Crystal & Symmetry & Case & Method & Remark & Most negative stable charge state [e] \\
\hline
m-HfO$_{2}$ & - & La$_\text{Hf}$–Ba$_\text{Hf}$ pair & HSE & shallow levels aren't counted & -3 \\
ZnGaInO$_{4}$ & P2/m, No. 10 & W$_\text{In}$–Mg$_\text{Zn}$ pair, chemically ordered alloy & HSE & shallow levels aren't counted & 1 \\